α-cristobalite SiO<sub>2</sub>(101) surface with 4.9 single silanol groups per nm², band of the Si-O stretch of OH bonded to Si (mixed with the motion of the slab's own bonds; the higher in wavenumber of 2 such; 2 modes per cell) at the reacting site before the step O-HfCl3* + glycol → O-HfCl2(OCH2CH2OH)* + HCl (earlier: HfCl4 binds at O-H and loses Cl as HCl), 1.6 nm² cell by r2SCAN+rVV10 (remark: not checked against measurements) -> infrared intensity (per cell, field normal to the surface) 22 km/mol